First-principles data

PBE0 run on ordered CuIn0.5Ga0.5O2 (P-3m1) finished: calculated band-gap energy = 2.01 eV